Calculated properties

crystal; space group; system; method; result; experiment
chalcopyrite-type CuPN2; -; under uniaxial strain of -1.2% in the [001] direction; HISS; calculated direct gap Eg,dir 4.389 eV; -
ordered Si0.5Ge0.5; #95; under uniaxial strain of +1.2% in the [001] direction; GLLB-SC; calculated direct gap Eg,dir 0.812 eV; -
zinc-blende GaN; F-43m; -; revPBE0; calculated direct gap Eg,dir 3.727 eV; band gap = 3.28 eV (zincblende, 0 K)
CaCl4; #2; fixed SrCl4 cell; DD-PBE0; calculated direct gap Eg,dir 5.422 eV; -
B4P3N; #44; +3% equibiaxial strain in (010), other strain components zero; GW (G₀W₀@HSE06); calculated direct gap Eg,dir 1.487 eV; -
CuBO2; #122; -; HISS; calculated direct gap Eg,dir 4.211 eV; -
Cu2GeO2; #15; -; HSE; calculated direct gap Eg,dir 2.687 eV; -
MgCd2O3; #164; -; r²SCAN50; calculated direct gap Eg,dir 5.230 eV; -
Mg3Hg3S4Te2; P3m1; -; HSE; "calculated direct gap Eg,dir 0.528 eV; mh* (harmonic average over directions) 0.421 m_e"; -
PbSiS2Se2; #5; fixed GeSiS2Se2 cell; r²SCAN; calculated direct gap Eg,dir 0.624 eV; -
4H-ZnS; #186; under 2.5 GPa; HSE; calculated direct gap Eg,dir 3.485 eV; ZnS (4H, P63mc) at ambient pressure: band gap = 3.85 eV
Mg3Be3Se4Te2; #156; fixed Cd3Be3Se4Te2 cell; r²SCANh; calculated direct gap Eg,dir 2.296 eV; -